Simulation summary

Formula	Space group	Functional	Shear modulus [GPa]	Young's modulus [GPa]
A-site-ordered spinel Cr<sub>4</sub>InLiS<sub>8</sub>	-	r2SCAN+U	35	91
N<sub>4</sub>S<sub>4</sub>O<sub>2</sub>	P2<sub>1</sub>/c, monoclinic	r2SCAN+rVV10	9	22
VMgSi<sub>2</sub>O<sub>6</sub>	C2/c, monoclinic	r²SCAN	81	200
PdNi<sub>2</sub>	I4/mmm, tetragonal	r²SCAN	81	215
AgRuS<sub>2</sub>O<sub>8</sub>	C2/m, monoclinic	r²SCAN	27	70
Y<sub>2</sub>PbO<sub>2</sub>	I4/mmm, tetragonal	r²SCAN	33	86
NbTe<sub>4</sub>	P4/mcc, tetragonal	r²SCAN	24	61
Al<sub>2</sub>Se<sub>2</sub>S	Imm2, orthorhombic	r2SCAN+rVV10	23	58